Mg2Hg2Te3Se (Pm)
functional: WC
orientationally averaged effective hole mass (harmonic average): 0.398 m0
enthalpy of mixing ΔH_mix from the Pmn21 end members MgHgTe2 and MgHgSe2: -9.555 meV atom⁻¹

ZrSnTe4 (No. 36), sheet, 1 layer
functional: r2SCAN+D3(BJ)
orientationally averaged effective hole mass (harmonic average): 0.512 m0

Y4N2SSe2 (No. 12)
functional: HSE06 hybrid DFT
orientationally averaged effective hole mass (harmonic average): 0.806 m0
median energy of optical excitations: 6.620 eV

Cu2SiO3 (No. 36)
functional: DFT-LDA
orientationally averaged effective hole mass (harmonic average): 2.810 m0

Zn3SiGe2C3S3 (No. 157)
functional: r2SCAN meta-GGA
orientationally averaged effective hole mass (harmonic average): 0.519 m0

ordered GaAlTe2.5Se0.5 (No. 1)
functional: HSE06 hybrid DFT
remark: doubtful
orientationally averaged effective hole mass (harmonic average): 0.392 m0

ordered BeMg2Te1.5SeS0.5 (No. 8)
functional: r2SCAN meta-GGA
orientationally averaged effective hole mass (harmonic average): 0.502 m0
enthalpy of mixing ΔH_mix from the Cm end members BeMg2Te2Se and BeMg2SeS2: -4.485 meV atom⁻¹

CoAsO4 (C2/m), sheet, 2 layers
functional: r2SCAN+D3(BJ)
remark: doubtful
orientationally averaged effective hole mass (harmonic average): 4.468 m0

Ca2CdI6 (No. 12)
functional: LDA (VWN)
orientationally averaged effective hole mass (harmonic average): 0.795 m0

Cs2RbNa15As6 (No. 157)
functional: r2SCAN meta-GGA
remark: doubtful: the gap is so narrow that the bands may be inverted
orientationally averaged effective hole mass (harmonic average): 0.881 m0

SrMg3SnN4 (Cm)
functional: DFT (PBEsol)
remark: doubtful
orientationally averaged effective hole mass (harmonic average): 1.120 m0

BiSbSeTe2 (No. 8), sheet, 2 layers
functional: vdW-DF
orientationally averaged effective hole mass (harmonic average): 0.382 m0